Simulation summary

With r2SCAN+rVV10, we obtain for Ca2TaSnO6 (P4/mmm) (at 2.5 GPa) an average DOS within approximately ±0.2 eV of the Fermi level of 0.252 states/eV per atom.

Experiment gives HgSe (F-43m) a band gap of 0.0 eV (zero-gap material). With r2SCAN+rVV10, we obtain for orthorhombic HgSe (Cmcm, no. 63) a calculated bandgap energy of 0.0 eV.

With r2SCAN meta-GGA, we obtain for B-Nb₂O₅ (C2/c, no. 15) a directionally averaged hole effective mass (harmonic mean) of 3.811 m₀.

With PET-OMat-S (machine-learned potential), we obtain for FePtNi2 (Pmma) a frequency of the lowest Γ-point optical mode (negative values denote imaginary frequencies) of 92.16 cm^-1.

Calculations on rhombohedral SnMgN₂ (R3m, no. 160) (+3% uniaxial strain along [0001]) with revPBE+D3(BJ) yield a frequency of the lowest Γ-point optical mode (negative values denote imaginary frequencies) of 114.3 cm^-1.

Calculations on Ge7SnS4Se4 (Cmmm) with MACE-MPA-0 (machine-learned potential) yield a frequency of the lowest Γ-point optical mode (negative values denote imaginary frequencies) of -121.3 cm^-1.

Calculations on orthorhombic In₂SrS₄ (Cccm, no. 66) (+3% shear strain between [010] and [100]) with DFT (PBE) yield a directionally averaged hole effective mass (harmonic mean) of 0.936 m₀, an E_strained − E_unstrained of 1.236 meV/atom and a shearing stress (τ) of 0.497 GPa.

In experiments on In2HgS4 (spinel, Fd-3m), the density is 5.79 g/cm³ (directly measured density). Calculations on tetragonal In₂HgS₄ (P4̄2m, no. 111) with DFT (PBE) yield a ρ of 4.904 g/cm^3, an average nearest-neighbor distance ⟨dNN⟩ of 2.520 Å, an a-axis lattice constant of 5.655 Å, a lattice parameter c of 5.914 Å and an avg. NN distance at the In site (4 neighbors) of 2.508 Å.

With optB88-vdW, we obtain for tetragonal PbZnS₂ (P4mm, no. 99) (remark: doubtful) an average DOS within approximately ±0.2 eV of the Fermi level of 0.157 states/eV per atom.

With DFT (PBE), we obtain for Ag2ZnSnTe4 (I-42m) (-3% uniaxial strain along [001]) a V/N of 33 Å³ per atom.

Measurements on Sb2S3 (orthorhombic, Pnma) at ambient pressure find a density of 4.562 g/cm³ (298 K). Calculations on monoclinic Sb₂S₃ (C2/m, no. 12) (at 2 GPa) with PBE+D3(BJ) yield an a-axis lattice constant of 13.79 Å, a b-axis lattice constant of 3.772 Å, a lattice parameter c of 8.543 Å, a ρ of 5.093 g/cm^3, an average nearest-neighbor distance ⟨dNN⟩ of 2.520 Å and a mean first-shell distance ⟨R⟩ for the S site of 2.707 Å.

With SevenNet-l3i5 (machine-learned potential), we obtain for cubic BiPb₂GaO₆ (Fm3̄m, no. 225) a V/N of 14 Å³ per atom.